Computed values

At the HSE06 ΔSCF on r²SCAN geometries level, an In atom (neighbours O at 2.10, 2.10, 2.21 and 2.21 Å; H at 1.85 Å; nearest metal Ga at 3.18 Å; 1.85 Å from the defect) at an O vacancy holding one H (charge +1; as H on metal; the missing O was bonded to 3 Ga; nearest metals Ga at 1.6 Å, Ga at 2.1 Å, Ga at 2.7 Å, Ga at 2.8 Å and In at 3.3 Å) in amorphous InGaZnO₄ generated with a cooling rate of 3 K/ps (remark: not checked against measurements; a learned potential made the glass; includes a lasting rearrangement of the glass; without the cell's charged background, about 0.2 eV higher per unit of positive charge) shows an In 3d chemical shift in binding energy, referenced to the average of all In sites in the defect-free film of -0.17 eV.